Simulation summary

r2SCAN+rVV10 predicts that RbBe2CN3 (C2) (temperature: 300) has a four-phonon contribution to the total scattering rate of heat-carrying phonons at 300 K (BTE, r2SCAN) of 13 % and a thermal-conductivity-weighted median phonon mean free path at 300 K from r2SCAN BTE calculations of 22.5 nm.